Computed values

GaP (gallium phosphide), H<sub>i</sub>-Cd<sub>Ga</sub> complex, charge -1, spin 1/2, about C3v symmetry, nucleus: Ga with 4 P at 2.33 to 2.37 Å, 7.75 Å from the atom with the most spin, mean of 3 alike; PBEsol on HSE06 geometries (remark: this charge is never the stable one); net unpaired spin inside the atomic Voronoi polyhedron: 0.009 electrons
clean C54-TiSi<sub>2</sub>(001), S atom (bonded to 2 Si and 2 Ti of the surface) of adsorbed atomic S, adsorption density 0.64 nm⁻²; RPBE ΔSCF on r²SCAN+rVV10 geometries (remark: not checked against measurements; the thin slab distorts; the surface is metastable, as it has a lower form); S 2p3/2 BE shift from S with 2 bonded H neighbors in H<sub>2</sub>S vapor (WF of the adsorbate-free surface added): -4.07 eV
bare In0.5Ga0.5As(110), O atom (bonded to Mo, and to Ga of the surface) of intact adsorbed MoO2Cl2, coverage 0.69 per nm²; HSE06 ΔSCF on r²SCAN+rVV10 geometries (remark: not checked against measurements; the alloy is an ordered stand-in; less sure, as electrons probably drifted into a level that the hole pulls down); ΔBE(O 1s) vs. O bonded to Mo in MoO<sub>2</sub>Cl<sub>2</sub>(g): -2.50 eV
hydroxylated α-Al2O3(0001), with 5.1 terminal OH and 5.1 bridging OH per nm², C atom (in C6H8N, which has no bond to the surface; bonded to 2 C and N) of reacted aniline (turned into C6H8N (with H from the slab, with no bond to the surface)), coverage 0.73 per nm²; r²SCAN+rVV10 (remark: other products may be lower); d_C-C: 1.39 Å; bond length d(C-N): 1.45 Å; z coordinate relative to the highest non-hydrogen atom of the slab without adsorbate: 2.3 Å
polar orthorhombic (Pca21) HfO2 with Al on 6.25% of the cation sites and Mo on 3.12% of the cation sites, stress-free, one quasi-random Hf29Al2MoO64 cell, single domain, axis 1 the long one and 3 along the polarization as counted from fluorite; HSE06 (remark: not checked against measurements); piezoelectric tensor component e<sub>33</sub>: -1.89 C m⁻²; piezoelectric tensor component e<sub>31</sub>: -3.15 C m⁻²; piezoelectric tensor component e<sub>32</sub>: -1.74 C m⁻²; piezoelectric tensor component e<sub>15</sub>: -0.66 C m⁻²; piezoelectric tensor component e<sub>24</sub>: 0.51 C m⁻²
SiH<sub>3</sub>Cl* dissociating to SiH<sub>3</sub>* + Cl* on Co/Si-terminated CoSi(100) at 3.2 Me-amd/nm², 1.56 nm² cell, Me-amd: N,N'-dimethylacetamidinate; harmonic transition-state theory on optB88-vdW//rev-vdW-DF2 (remark: the same calculation in rev-vdW-DF2 missed its lab check on clean surfaces' barriers; the surface itself rearranges; the layer rearranges into a higher form than its reference, and a lower one may exist; it may split as it lands; the layer has a lower arrangement that the search missed); base-10 logarithm of the forward reaction rate constant in s⁻¹ at 200 °C: 5.8; base-10 logarithm of the forward reaction rate constant in s⁻¹ at 300 °C: 7.1; base-10 logarithm of the forward reaction rate constant in s⁻¹ at 400 °C: 7.9
the reaction CH3N* → CH3* + N* on Ni/Si-terminated NiSi(010) (axes b < a < c); harmonic transition-state theory on optB88-vdW//rev-vdW-DF2 (remark: the same calculation in rev-vdW-DF2 missed its lab check on barriers); base-10 logarithm of the forward reaction rate constant in s⁻¹ at 200 °C: -4.3; base-10 logarithm of the forward reaction rate constant in s⁻¹ at 300 °C: -1.2; base-10 logarithm of the forward reaction rate constant in s⁻¹ at 400 °C: 0.9; log10 of the reverse rate constant in s⁻¹ at 300 °C, per site at unit coverages: -5.7
surface reaction CH<sub>3</sub>O* → HCHO* + H* over η2-CuAl(001) (Al/Cu termination, b < c < a setting); rev-vdW-DF2 (remark: not checked against measurements); Δ<sub>r</sub>E for separately adsorbed species: 0.35 eV
Th diffusion along the coincidence interface of Ir(111) with Ti-terminated TiN(111), matched at 16:13 surface cells, rotated by 13.9°, TiN strained by 0.8% and 0.8%; r2SCAN (remark: this method missed its lab check; an idealized interface); energy of substitutional Th relative to the lowest-energy Th configuration there: 0.00 eV; energy of substitutional Th paired with an Ir-site vacancy, relative to the lowest-energy Th state there: 0.14 eV
orthorhombic Hf<sub>0.5</sub>Zr<sub>0.5</sub>O<sub>2</sub> sandwiched between two TiN(111) electrodes, Ti atom (bonded to 1 O at 2.01 Å and 6 N at 2.17 to 2.24 Å; bonded to the added O; 2.5 Å into the electrode from the electrode's outer plane that the polarization points away from) at interstitial O (2.6 Å into the electrode from the electrode's outer plane that the polarization points towards) in a stack; PBEsol ΔSCF on r²SCAN geometries (remark: atoms' shifts narrowly missed their lab check; one small model of the interface; a lower structure may be missing; the stack's own moments are left out); Ti 2p3/2 BE (vs. E<sub>F</sub>, calibrated to one measured line): 455.93 eV; Ti 2p core-level shift relative to the mean binding energy inside the defect-free electrode: 0.37 eV; Ti 2p core-level shift in the initial-state approximation, relative to the average for atoms inside the electrode in the absence of the defect: 0.38 eV; total minus initial-state Ti 2p core-level shift, both measured from the mean line inside the electrode in the defect-free model: -0.01 eV
ordered In<sub>0.25</sub>Al<sub>0.75</sub>P (P-43m), point defect Ni<sub>In</sub>, alloy with an ordered atomic arrangement; r2SCAN; number of unpaired spins in charge state 0: 3; number of unpaired spins in charge state -1: 2; number of unpaired spins in charge state -2: 1; Ni local moment for q = 0 (PAW sphere): 1.35 μ_B; Ni local moment for q = -1 (PAW sphere): 1.22 μ_B; Ni local moment for q = -2 (PAW sphere): 0.77 μ_B
polar orthorhombic (Pca21) HfO<sub>2</sub> with La on 6.25% of the cation sites and Nb on 6.25% of the cation sites, in-plane cell vectors of the polar phase's (001) plane scaled by 0% biaxial strain, own orientation of lowest energy, one special quasi-random Hf<sub>28</sub>La<sub>2</sub>Nb<sub>2</sub>O<sub>64</sub> cell; r²SCAN+rVV10 (remark: not checked against measurements); pseudocubic short-axis length: 5.058 Å; middle pseudocubic lattice parameter: 5.081 Å; longest edge of the pseudocubic cell: 5.257 Å
reaction of the F⁻ anion with GeH<sub>2</sub>(SiH<sub>3</sub>)–SiH<sub>3</sub> (model compound for SiGe) that cleaves the Ge–Si linkage in water, 2 extra explicit H2O, [etchant] = 1 M, direct route, no adduct; PBE0-D3(BJ)/SMD//B3LYP-D4 (remark: this method missed its lab check); ΔG of the reactant complex vs. separated reactants (25 °C): 34.6 kJ mol⁻¹; Gibbs energy of the first transition state relative to the separated reactants (Ge-F forms, Ge-O forms and Ge-Si breaks, 25 °C): 159.6 kJ/mol; relative Gibbs energy ΔG of the intermediate (bond cleaved, incoming group bound to the central atom, 25 °C, separated reactants as zero): 156.1 kJ mol⁻¹; ΔG of TS2 vs. separated reactants (H transfer, 25 °C): 156.0 kJ mol⁻¹; Gibbs free energy change from the separated reactants to the product complex at 25 °C: 60.5 kJ mol⁻¹
hydroxylated monoclinic HfO2(-111), with 2.3 terminal OH and 2.3 bridging OH per nm², band of the bend of OH bonded to two Hf (the lower in wavenumber of 2 such; 2 modes per cell) at the reacting site before the step O-H* + Si2Cl6 → O-Si(SiCl3)Cl2* + HCl (SiCl3 = trichlorosilyl), 1.3 nm² cell; r²SCAN+rVV10 (remark: not checked against measurements); infrared band strength per cell for out-of-plane polarisation: 58 km/mol
hydroxylated monoclinic ZrO2(-111), with 4.5 bridging OH per nm², N atom (bonded to 2 C and Ta; one of 5 alike) of intact adsorbed Ta(NMe2)5, coverage 0.75 per nm²; r²SCAN ΔSCF on r²SCAN+rVV10 geometries (remark: not checked against measurements; at best metastable, as a reacted form is lower; a bond of the surface opens); shift of the N 1s binding energy relative to N bonded to 2 C and Ta in gaseous Ta(NMe2)5, mean over 5 alike atoms: -1.22 eV; N 1s ΔE<sub>i</sub>, initial-state part, relative to N bonded to 2 C and Ta in gaseous Ta(NMe2)5, averaged over 5 such atoms: -0.33 eV; final-state effect in the N 1s core-level binding energy shift with respect to N coordinated to 2 C and Ta in gas-phase PDMAT, averaged over 5 such atoms: -0.89 eV
added Ag atom in a-Ru<sub>50</sub>Ti<sub>50</sub>, starting positions at the largest voids, after relaxation, mean over sites; r2SCAN (remark: a learned potential made the glass); electrons lost by Ag at the lowest-barrier hop's transition state (Bader analysis): -0.71 e; atoms-in-molecules (AIM) volume of Ag at the saddle of the easiest diffusion jump: 19.4 Å³; local moment on the Ag atom at the top of the lowest migration barrier: 0 μ_B; minimum Ag–neighbour separation at the saddle point of the most facile hop: 2.52 Å
amorphous In-Ga-Zn oxide (In:Ga:Zn = 5:1:3), O atom (bonded to 4 In; 2.70 Å from the defect) (the higher in coupling of 2 such) at an O vacancy holding one H (charge -1; as H on metal; the missing O was bonded to 4 In; nearest metals In at 1.8 Å, In at 1.9 Å, In at 2.1 Å, In at 2.8 Å and Ga at 3.7 Å); HSE06 on r²SCAN geometries (remark: such values missed their lab check; a learned potential made the glass; it may ionize in a larger cell; metals trap two of the electrons, and in HSE06 such forms are almost never as stable as charge +1); ¹⁷O quadrupole coupling C_Q (eQV_zz/h): -2.54 MHz
reaction Si3H8* → SiH3SiH2* + SiH3* on Si-terminated MnP-type RhSi(011) (axes b < a < c) precovered with 4.4 PF3 per nm², simulation cell of 1.58 nm² in the surface plane; rev-vdW-DF2 (remark: this method missed its lab check on clean surfaces' barriers; only an estimate, as no saddle converged; it binds differently on the clean surface; the clean surface's value is doubtful); ΔΔE_TS (covered − clean, each vs. gas phase): 0.62 eV
α-cristobalite SiO<sub>2</sub>(101) at a hydroxyl coverage of 4.9 nm⁻² (one OH per silanol Si), reaction Zn-O-H* + ZnEt2 → Zn-O-ZnEt* + C2H6 (next cycle's ligand exchange; following O-H* + ZnMe2 → O-ZnMe* + CH4 and then O-ZnMe* + H2O → O-Zn(OH)* + CH4; the grafted Zn is bonded to one O and one OH of the surface), periodic cell with a 1.63 nm² cross section; HSE06-D3(BJ)//r²SCAN+rVV10 with a ωB97M-V cluster correction (remark: r2SCAN+rVV10 missed its lab check on barriers; a barrierless path may exist; the reference surface relaxed to a lower form); intrinsic activation energy (adsorbed state to transition state): 1.31 eV; TS energy relative to isolated reactants: 0.62 eV; back-reaction barrier from the surface-bound products: 1.72 eV; overall barrier E<sub>b</sub> (biggest climb from any state to a downstream state, up to and including desorption): 1.31 eV
interstitial H near the interface of SiO2 on Si0.5Ge0.5(001) strained to Si, 0.4 Å into the amorphous SiO2 from interface 2, bonded to 1 Si at charge +1, bonded to 1 Si at charge -1; HSE06 (remark: one site in one model; its depth differs with its charge); net spin magnetic moment in charge state +1: 0.00 μ_B; shortest bond distance from the H atom, to a neighbouring Si, charge state +1: 1.459 Å; net atomic charge on the H atom from IAO population analysis, charge state +1: -0.13 e
β-Ga2O3 (C2/m), Be on Ga's site next to Fe on Ga's site, in its lowest form at each charge; DD-r²SCAN (remark: the supercell may bias an open shell's anisotropy; not checked against measurements); rate of change of formation energy with (001) in-plane biaxial tensile strain at charge 0: 173 meV/%; strain coefficient of the formation energy for uniaxial stress along [100], tension positive, charge state q = 0: 27 meV/%
aqueous conversion of [Ce(H2P2O7)(H2O)7]⁺ (capped square antiprismatic, doublet, ligand bound by 2 phosphoryl O, protonated at phosphoryl O ×2) to [Ce(H2P2O7)(H2O)6]⁺ (square antiprismatic, doublet, ligand bound by 2 phosphoryl O, protonated at phosphoryl O ×2), balanced by liquid water; ligand, in any protonation state: pyrophosphate; PBE0-D3(BJ)/SMD//B3LYP-D4 with no outer waters (remark: not checked against measurements); ΔG°(25 °C): -3.2 kJ mol⁻¹
α-phase Ga<sub>2</sub>O<sub>3</sub> (space group R-3c) with 3.12% of the Ga atoms replaced by Ge (1.3×10²¹ cm⁻³), neutral dopants in a periodic supercell, undoped r2SCAN lattice parameters; r2SCAN (remark: the same calculation in HSE06 missed its lab check); Δm*<sub>opt</sub>/m*<sub>opt</sub> due to SOC (rigid-band undoped host, same electron count): 0.0 %
MgO (magnesium oxide), point defect He<sub>i</sub>, most stable configuration on the diffusion path; HSE06 (remark: not checked against measurements); V<sub>rel</sub> (q = 0): 6.7 Å³
SiHCl<sub>2</sub> adsorbed on O-precovered (17.0 nm⁻²) Si-terminated Mo<sub>3</sub>Si(110), simulation cell of 1.35 nm² in the surface plane; rev-vdW-DF2 (remark: the surface itself rearranges; the layer has a lower arrangement that the search missed; the search may have missed a lower arrangement of the layer; may include a further rebuilding of the surface); Bader net charge Q<sub>ads</sub>: 0.17 e; work-function difference between the surface with and without the adsorbate: -0.26 eV; ω<sub>max</sub> of the adsorbate (harmonic): 2180 1/cm
product complex of the gas-phase protolysis Rh(C2H4)2Cp + CH3SH → Rh(C2H4)2(CH3S) + CpH, singlet spin state; ωB97M-V//ωB97X-D3(BJ) (remark: not checked against measurements); enthalpy relative to the separated reactants at 298 K: 52.3 kJ mol⁻¹
amorphous oxide of In and Zn in the atomic ratio 1:5, Zn atom (bonded to 4 O at 1.98 to 2.02 Å) (the higher in coupling of 2 such), pristine, quenched model 5; HSE06 on r²SCAN geometries (remark: such values missed their lab check; a learned potential made the glass); C_Q(⁶⁷Zn): 18.7 MHz
reaction Al(CH3)2Cl* → Al(CH3)Cl* + CH3* on Al-terminated RuAl(100) precovered with 2.5 Me-amd per nm², 1.61 nm² cell, Me-amd: N,N'-dimethylacetamidinate; harmonic transition-state theory on RPBE//rev-vdW-DF2 (remark: the layer rearranges into a higher form than its reference, and a lower one may exist; any barrier to entering the layer is left out; may be too fast, as any rise to the separated fragments isn't counted); log10(reaction probability per collision from the gas) at 300 °C, site blocking by the layer ignored: -19.3
solid Ru(C10H18N2P)(C5Me5) (C10H18N2P has SMILES CC(C)(C)c1n[n-]c(C(C)(C)C)p1), molecular crystal, space group C2/c, 4 formula units per primitive cell; rev-vdW-DF2; mean Ru-N bond length: 2.164 Å; mean Ru-P bond length: 2.446 Å; mean Ru-C bond length: 2.203 Å; shortest N···H contact between neighbouring molecules: 2.41 Å; closest intermolecular H···H contact: 2.05 Å; shortest C···H contact between neighbouring molecules: 2.75 Å
C (Fd-3m), Si<sub>C</sub>-B<sub>C</sub> complex, charge 0, spin 1/2, about C3v symmetry, nucleus: C with 3 C at 1.53 to 1.55 Å and 1 B at 1.54 Å, 1.54 Å from the atom with the most spin, mean of 3 alike; HSE06; ¹³C hyperfine tensor eigenvalue with the smallest absolute value: -3.95 MHz; intermediate-magnitude principal value of the ¹³C hyperfine tensor: -4.86 MHz; largest-magnitude principal value of the ¹³C hyperfine tensor: 11.8 MHz; core-polarization contribution to the ¹³C isotropic hyperfine coupling constant: -4.54 MHz
amorphous In-Ga-Zn oxide (In:Ga:Zn = 10:1:1), O atom (bonded to 3 In; 3.37 Å from the defect) at interstitial H (charge -1; as a hydroxyl; nearest metals In at 2.4 Å, In at 2.7 Å, In at 2.8 Å, Ga at 2.9 Å and In at 3.4 Å); LAK on r²SCAN geometries (remark: such values missed their lab check; a learned potential made the glass; the structure isn't a minimum in HSE06; it may ionize in a larger cell; metals trap two of the electrons, and in HSE06 such forms are almost never as stable as charge +1; includes a lasting rearrangement of the glass; the sign means little, as η is near 1); ¹⁷O quadrupole coupling C_Q (eQV_zz/h): -3.00 MHz
N substituting for O near the interface of Al<sub>2</sub>O<sub>3</sub> on Al<sub>0.25</sub>Ga<sub>0.75</sub>N(0001), 1.0 Å into the amorphous Al2O3 from interface 1, the Ga face, (0001), of Al0.25Ga0.75N against Al2O3, at a site bonded to 2 Al + 1 Ga, Fermi level at the VBM of Al0.25Ga0.75N, against N2 molecules and O2 molecules; HISS (remark: one site in one model; a nearby site is lower; a lower state of another sort isn't counted; includes a wider rearrangement of the stack; not converged with the cell's size; not checked against measurements); formation energy for a defect charge of +3: 0.55 eV